A 2D slab of Y₃BiO₄Cl₄ was studied in DFT (PBE) (remark: doubtful), where its electron affinity (EA) equals 2.82 eV.